Calculated properties

When SiCl4* on Si-terminated C54-TiSi2(111) with 3.7 preadsorbed N(CH3)2* per nm² (lateral cell area: 1.36 nm²) is calculated with rev-vdW-DF2 (remark: this method missed its lab check on clean surfaces), the binding energy to the surface (negative if bound) is -0.35 eV and the change in adsorption energy relative to the clean surface (positive = weaker binding) is 0.03 eV.
When the gas-phase ligand exchange MnCp2 + Al(CH3)3 → Mn(CH3)Cp + Al(CH3)2Cp is calculated with ωB97X-D3(BJ) (remark: a ground state's spin is unsure), the length of the first reactant's manganese–carbon bond undergoing reaction is 2.39 Å, the Mayer bond order (MBO) of the reactive Mn–C bond in the first reactant is 1.41 and the atomic charge of Mn in the first reactant from Hirshfeld population analysis is 0.37 e.
When the gas-phase reaction SiH(CH3)3 + HBr → SiHBr(CH3)2 + CH4 is calculated with PW6B95-D3(BJ)//ωB97X-D3(BJ), the 298 K reaction enthalpy is -108.1 kJ/mol.
We ran PBE0-D3(BJ)//ωB97X-D3(BJ) on the gas-phase reaction Ga(CH3)3 + CH3CH2OH → Ga(CH3CH2O)(CH3)2 + CH4 and found that its 298 K reaction enthalpy is -85.6 kJ/mol.
When a Zn atom (neighbours O at 2.05, 2.10, 2.10 and 2.23 Å; H at 1.70 Å; nearest metal Zn at 2.80 Å; 1.7 Å from the defect) at an O vacancy holding one H (charge -1; as H on metal; the missing O was bonded to 2 In and 1 Zn; nearest metals In at 1.4 Å, In at 2.0 Å, Zn at 3.1 Å, Zn at 3.2 Å and In at 3.7 Å) in amorphous In-Zn oxide (In:Zn = 2:1) is calculated with HSE06 ΔSCF on r2SCAN geometries (remark: not checked against measurements; a learned potential made the glass; metals trap two of the electrons, and in HSE06 such forms are almost never as stable as charge +1; includes a lasting rearrangement of the glass; without the cell's charged background, about 0.2 eV higher per unit of positive charge), the Zn 2p core-level shift (CLS) from the mean Zn binding energy in the pristine film is 0.23 eV.
When an Ag dopant on a Si site in β-silicon nitride (charge -2, spin 1/2, about Cs symmetry, nucleus: Si with 4 N at 1.65 to 1.76 Å, 3.14 Å from the atom with the most spin, mean of 2 alike) is calculated with HSE06 (remark: the isotropic part lacks core polarization), the ²⁹Si Fermi contact term is 2.91 MHz and the anisotropic ²⁹Si hyperfine constant b (A∥ = a + 2b) is -0.78 MHz.
We ran HSE06 on r2SCAN+rVV10 geometries on polar orthorhombic (Pca21) ZrO2 with Zn on 6.25% of the cation sites and W on 6.25% of the cation sites (stress-free, one quasi-random Zr28Zn2W2O64 cell) (remark: not checked against measurements) and found that its calculated VBM–CBM gap (counting any defect levels) is 4.0 eV.
When the vapor-phase ligand metathesis of WHF5 with BH3 giving WH2F4 and BH2F is calculated with CCSD(T)//ωB97X-D3(BJ) (ωB97X-V for some structures) (remark: not checked against measurements; its basis overbinds saddles with such heavy atoms, so the barrier is probably too low), the enthalpy of the singlet transition state for step 2 of 2 relative to the separated reactants at 298 K is -53.8 kJ/mol.
When an ordered monolayer of the thiol C4H10S (R-SH → RS* + ½ H2, R = butyl) on bare CoSi2(111), ending in a Si-Co-Si trilayer (5.47 molecules per nm², 2 per cell) is calculated with rev-vdW-DF2 (remark: not checked against measurements), the energy change per molecule on reaction of the gas with the uncoated surface (negative if energy is released) is -1.18 eV, the monolayer formation energy per unit area from the uncoated surface and the gas (negative if favourable) is -6.4 eV/nm² and the substrate work function before coating is 5.31 eV.
When the reaction Rh(MeCp)(chd)* → Rh(cyclo[C(CH2)CHCHCHCH])(chd)* + H* on Rh(111) precovered with 7.6 O per nm² (1.57 nm² cell, chd: 1,3-cyclohexadiene) is calculated with optB88-vdW//rev-vdW-DF2 (remark: the same calculation in rev-vdW-DF2 missed its lab check on clean surfaces' barriers; the layer has a lower arrangement that the search missed; the barrier may be too high, as the path starts above the reactants' lowest state; the layer rearranges into a higher form than its reference, and a lower one may exist; the search may have missed a lower arrangement of the layer; it binds differently on the clean surface), the transition-state energy relative to that on the clean surface, both referenced to the gas phase is 0.68 eV.
When the surface reaction N2O(ads) → N2(ads) + O(ads) on Cp-covered Ir(111) (1.9 Cp nm⁻²) (lateral cell area: 1.61 nm²) is calculated with rev-vdW-DF2 (remark: not checked against measurements; the layer rearranges into a lower form than its reference; the layer has a lower arrangement that the search missed), the energy change of the surface reaction, each species adsorbed on its own is -2.03 eV.
When an O atom (bonded to 2 Ga and 1 Zn; 2.91 Å from the defect) at interstitial H (charge -1; as H on metal; nearest metals Ga at 1.5 Å, Ga at 2.6 Å, Ga at 2.8 Å, Ga at 3.1 Å and Zn at 3.1 Å) in amorphous ternary oxide containing gallium and zinc in a mole ratio of 2 to 1 is calculated with LAK on r2SCAN geometries (remark: such values missed their lab check; a learned potential made the glass; usually not the lowest form at this charge; includes a lasting rearrangement of the glass), the C_Q (e²qQ/h) of ¹⁷O is 4.83 MHz.